We ran rSCAN on a two-dimensional (2D) nanosheet of AlNbN₂Br₂ (space group Pm) (1 layer) (remark: doubtful) and found that its valence band maximum below the vacuum level is 5.82 eV.
When a two-dimensional (2D) nanosheet of InGa₂Se₃ (space group Cm) (1 layer) is calculated with rev-vdW-DF2 (remark: doubtful), the valence band maximum below the vacuum level is 5.98 eV.